NbReSeTe$_3$ [P3m1] by HSE -> calculated VBM–CBM gap 0.00 eV